* TaTiC (P3m1, trigonal): r2SCAN volume 13 Å³ per atom
* Ca2GaPb (Amm2): PET-OMAD-S (machine-learned potential) energy of formation -0.5 eV per atom
* MgZn5O6 (Cm, monoclinic): PBE mean electron mass 0.19 electron masses
* scandium mononitride (Fm-3m, cubic), in the unit cell of InN: r2SCAN calculated smallest direct gap 1.448 eV [measured: unstrained ScN (rock-salt, Fm-3m): smallest direct gap = 2.1 eV]